Computed values

## Br2F5 (P-1)
r2SCAN+rVV10 results
E<sub>hull</sub>: 44 meV per atom
cohesive energy E<sub>c</sub>: 1.93 eV per atom
theoretical density: 3.60 g/cc

## Zr2Ru (Cmcm)
r²SCAN results
elastic constant C<sub>11</sub>: 265 GPa
elastic constant C<sub>12</sub>: 96.6 GPa
elastic constant C<sub>13</sub>: 68.6 GPa
elastic constant C<sub>22</sub>: 235 GPa
elastic constant C<sub>23</sub>: 98.5 GPa
elastic constant C<sub>33</sub>: 230 GPa

## BaSn<sub>4</sub>Bi (Immm)
r²SCAN results
real dielectric function ε<sub>1</sub>(633 nm): -14
imaginary part of the dielectric function at 633 nm: 19

## Ba<sub>3</sub>RuN<sub>3</sub> (Cmcm)
r²SCAN results
formation energy per atom: -0.6 eV per atom